Simulation summary

- 3C-silicon carbide in F-43m, Fe on the C site, charge state +3, 3 unpaired electrons, off-site Fe resembling a vacancy-interstitial pair, free-carrier scattering neglected, defect concentration 1 × 10²⁰ cm⁻³: PBEsol (partly with r2SCAN force constants) + T-matrix and Boltzmann transport (remark: the same calculation in r2SCAN missed its lab check on dopants that give free carriers; the defect's scattering is probably a little low; leaves out scattering by the defect's spin or reorientation; may not be converged in the phonon mesh; from a small supercell, whose images affect the defect strongly) lattice thermal conductivity at 300 K with defect scattering from force-constant changes only 182 W m⁻¹ K⁻¹